Calculated properties

Task: estimate the PBEsol on HSE06 geometries result for substitutional O on the N site neighboring substitutional Si on the Al site in AlN (charge +1, spin 1/2, about Cs symmetry) (remark: this charge is never the stable one).
Answer: net spin on all the Al atoms 0.12 electrons, net spin on all the N atoms 0.27 electrons, net spin on all the O atoms 0.16 electrons and net spin on all the Si atoms 0.46 electrons